First-principles data

Ag2HgSnTeSe3 [Cm] / r2SCAN+rVV10 / heat of formation -0.23 eV atom⁻¹
(011̄8)-oriented rhombohedral Y₈ZrN₆ surface [#148] / r²SCAN / work function 3.18 eV
cubic Ti₂C [#227] / r2SCAN+rVV10 / cell volume per atom 13.2 Å3/atom
NbMn3Ni12 [P4/mmm] / r²SCAN / modulus of rigidity 97 GPa / E-modulus 249 GPa
Zr6CoAs2 [P-62m] / r²SCAN / electron-phonon resistivity at 300 K 61.8 μΩ cm
Li4CaGa2 [P42/mnm] / r²SCAN / theoretical energy band gap 0.00 eV
rhombohedral Pt₃In₄ [#166] / r²SCAN / magnetic moment 0.00 μB/atom
calcite-type GaBO3 [R-3c], (01-18) surface / r²SCAN / specific surface energy 1.15 J m⁻²